DFT results

1. ScSe₃ (Cmcm, No. 63), +1.2% strain applied along the [010] axis: rev-vdW-DF2 density of states within about 0.2 eV of the Fermi energy 0.204 states/eV per atom, E_strain 0.403 meV atom⁻¹, applied uniaxial stress (σ > 0 for tension) 0.719 GPa
2. Ca₃Al₃Sn₂VO₁₄ (P321, No. 150): DFT-r2SCAN (remark: doubtful) hole effective mass m_h* harmonically averaged over directions 1.924 m_e
3. TiPtGe (P4/nmm, No. 129): DFT-r2SCAN ρ 9.430 g/cm^3, mean nearest-neighbour (NN) spacing 2.605 Å
4. MoZn₂Cu (I4/mmm, No. 139): DFT-r2SCAN ρ 8.700 g/cm^3, mean nearest-neighbour (NN) spacing 2.656 Å, a-axis length 3.947 Å, c lattice constant 7.114 Å, average Zn-site bond length (12 nearest neighbors) 2.701 Å
5. Ta₂SiC (P6₃/mmc, No. 194): DFT-PBEsol density of states within about 0.2 eV of the Fermi energy 0.326 states/eV per atom
6. ZrIr (P4/mmm): DFT-PBEsol incompressibility 210 GPa
7. NaH₃NBr (P2₁, No. 4): MACE-MPA-0+D3(BJ) (machine-learned potential) volume per atom 16 Å³ per atom
8. WIr₂Co (Ama2, No. 40): DFT-r2SCAN incompressibility 354 GPa
9. CoCuO₄ (Cmmm, No. 65): DFT-HSE06 net spin moment 0.7 μB/atom
10. Ti₂NbCu₆Al₃ (P4/mmm, No. 123), biaxial ε_∥ = -1.5%, (001) plane: DFT-HSE06 net spin moment 0.2 μB/atom
11. BaZrV₂O₈ (P3̄m1, No. 164): AM05 CBM effective mass 1.05 m_e
12. YGe₃ (Cmcm, No. 63), under an applied pressure of 8 GPa: DFT-r2SCAN a-axis length 3.895 Å, lattice parameter b 20.47 Å, c lattice constant 3.814 Å, ρ 6.700 g/cm^3, mean nearest-neighbour (NN) spacing 2.551 Å, minimum first-shell distance around Y 2.874 Å